Calculated properties

At the r²SCAN+rVV10 level, monoclinic K3Li7Be10P10 in Pm, No. 6 shows a density of 1.86 g/cm³, a ΔE vs. competing phases of 36 meV per atom and a cohesive energy of the solid of 3.55 eV atom⁻¹.